DFT results

At the r2SCAN+SOC level, a Ge<sub>4</sub>Hf<sub>2</sub>Ti<sub>3</sub>(010) slab (space group P2<sub>1</sub>/c) (13.7 Å thick film) shows a workfunction of 3.44 eV.

According to MS-PBEl, Sc<sub>3</sub>Se<sub>2</sub>Si (space group Immm) has a density of states within about 0.2 eV of the Fermi energy of 0.310 states/eV per atom.

According to DFT (PBEsol), a Ga substitutional on Zn (Ga<sub>Zn</sub>) (site 1 of 3) in Cu<sub>6</sub>S<sub>8</sub>Se<sub>4</sub>Sn<sub>3</sub>Zn<sub>3</sub> (space group Cm) (substitution level 1/6) has a substitution energy E<sub>sub</sub> of 0.47 eV.

At the hybrid DFT (HSE06) level, Nb<sub>2</sub>Rh<sub>9</sub>Zn (space group P4/mmm) shows an elastic tensor component C<sub>33</sub> of 378.6 GPa, an elastic tensor component C<sub>44</sub> of 170.5 GPa and an isotropic Poisson ratio (VRH) of 0.273.